DFT results

We ran MS2 on CsO3Cl (Pmn21) and found that its electron band mass is 1.46 m0.
When GeO6Si2 (C2) (-1.6% uniaxial strain along [001]) is calculated with PBE, the electron band mass is 0.54 m0.
When montroydite (HgO) (Pnma) (+1.5% shear strain between [001] and [100]) is calculated with PBEsol+D3(BJ) (remark: doubtful), the electron band mass is 1.31 m0.
We ran r2SCAN on cubic perovskite lead(II) titanate (at 8 GPa) and found that its electron band mass is 0.68 m0.
We ran PBE on Li2O6PTa (R-3) and found that its electron band mass is 1.16 m0.
When CdH2O4Si (Pm) is calculated with PBE, the electron band mass is 0.33 m0.
When GaLiO4Si (C2/m) is calculated with LAK, the electron band mass is 0.43 m0.
We ran PBEsol on CsF6RbSn (P-3m1) (P-3m1 order with 100% unlike pairs) and found that its electron band mass is 0.66 m0.
We ran r2SCAN+rVV10 on WMo3Se8 (Pmm2) (-0.75% biaxial strain in the (010) plane) (remark: doubtful) and found that its electron band mass is 0.89 m0.
When Mg2SiGeO6 (R3) is calculated with PBE, the electron band mass is 0.37 m0.
We ran WC on Cd5MgS3Se3 (P3m1) and found that its electron band mass is 0.09 m0.
When BaCl6Sr2 (P-6) (-3% biaxial strain in the (0001) plane) is calculated with BLYP, the electron band mass is 0.57 m0.
We ran r2SCAN on Cu2GaO4Sc (P-3m1) (+3% biaxial strain in the (0001) plane, other dimensions held) and found that its electron band mass is 0.48 m0.
When ordered Cd0.625Hg0.125Zn0.25Se (P3m1) is calculated with mBJ, the electron band mass is 0.17 m0.
We ran PBE+D3(BJ) on PbSiN2 (P3m1) (+1% biaxial strain in the (0001) plane) (remark: doubtful) and found that its electron band mass is 0.60 m0.
We ran PBE on GeLaO7SiY (P1) (+1.2% biaxial strain in the (010) plane) and found that its electron band mass is 0.50 m0.
When Sc2BiAl3O9 (Cmmm) is calculated with PBE (remark: doubtful), the electron band mass is 0.97 m0.
We ran PBEsol on defect chalcopyrite zinc selenogallate (+0.75% shear strain between [110] and [001]) and found that its electron band mass is 0.13 m0.
When Br2Cl2CuGa (Cm) is calculated with PBE+D3(BJ), the electron band mass is 0.47 m0.
When LaYO3 (Cm) is calculated with LDA, the electron band mass is 1.08 m0.
We ran r2SCAN on LaLuO3 (C2/m) (-1% uniaxial strain along [100]) and found that its electron band mass is 1.25 m0.
In the lab, unstrained AlAs (F-43m) shows an electron mass of 0.71 m_e (low temperature). We ran RPBE on zinc-blende AlAs (F-43m) (+0.75% uniaxial strain along [111]) (remark: doubtful: the result may have an error that comes from the set-up or the analysis) and found that its electron band mass is 0.33 m0.
When Ga2InO6Sc (P-3m1) is calculated with LDA, the electron band mass is 0.31 m0.
When AlBN2 (P3m1) is calculated with LDA (remark: doubtful), the electron band mass is 0.77 m0.